Simulation summary

| Formula | Case | Functional | Remark | Result |
|---|---|---|---|---|
| amorphous oxide of In and Ga in the atomic ratio 2:1 | In atom (bonded to 5 O; to 6 O without the defect; 2.58 Å from the defect) at an O vacancy holding one H (charge -1; as H on metal; the missing O was bonded to 4 In; nearest metals In at 2.0 Å, In at 2.2 Å, In at 2.4 Å, In at 2.6 Å and Ga at 3.4 Å) | r2SCAN | such values missed their lab check, which had only other elements; a learned potential made the glass; it may ionize in a larger cell; metals trap two of the electrons, and in HSE06 such forms are almost never as stable as charge +1; includes a lasting rearrangement of the glass | quadrupole coupling C_Q of ¹¹⁵In 335 MHz; field-gradient asymmetry η 0.50 |
| rutile tin dioxide | tin vacancy, μ_tot(q = -1) = 1 μB, μ_tot(q = -2) = 2 μB, q = -1 in a metastable atomic configuration | DD-r2SCAN | may be a broken-symmetry spin state; one charge is never the lowest (negative U); such values missed their lab check | vertical emission energy if radiative (electron capture at charge -1) 0.30 eV; vertical photoionization energy (electron release from charge -2) 2.80 eV; vertical emission energy if radiative (hole capture at charge -2) 1.19 eV; vertical photoionization energy (hole release from charge -1) 3.68 eV |